Computed values

Formula	System	Theory	Remark	Result
gas-phase dissociation Pd(allyl)H → Pd(allyl) + H	-	r²SCAN-D4//ωB97X-D3(BJ)	not checked against measurements	bond cleavage energy at 0 K 2.86 eV
layer of (100)-oriented o-Hf0.5Zr0.5O2 with an amorphous SiO2 underlayer	O atom (bonded to 2 Zr at 2.05 to 2.18 Å and 1 Hf at 2.06 Å; 2.5 Å from the defect's centre; 2.9 Å into the orthorhombic Hf0.5Zr0.5O2 from the interface) at an O vacancy (charge -2; 1.8 Å into the orthorhombic Hf0.5Zr0.5O2 from the interface) in a stack	hybrid DFT (HSE06)	one small model of the interface; the alloy is an ordered stand-in	net charge on O from ground-state IAO population analysis -0.76 e
hydrolysis of the Ga–P bond in the GaP cluster model Ga(OH)2(H2O)-PH2 by H2O in aqueous solution	1 further explicit water, in pure water, hydrolysis	LC-ωPBE-D3(BJ)/SMD//B3LYP-D4	this method missed its lab check; the change with temperature is unreliable; the metal has fewer neighbors than in many solids, so may react far more easily than its film; the metal may hold too few waters; ωB97M-V's barriers on metals are below measured ones	lg(k/s⁻¹) per bond from Eyring theory in pure H2O at 80 °C 2.6; lg(k/s⁻¹) per bond from Eyring theory in pure H2O at 160 °C 3.1
HBr/Cl/Si0.5Ge0.5(100)-(2×1) with 1 ML Cl, i.e. one Cl per surface dimer atom	intact molecule, surface coverage 0.82 nm^-2	ωB97M-V//r²SCAN+rVV10	not checked against measurements; one random arrangement of the alloy	adsorption energy E_ads (negative = exothermic) -0.17 eV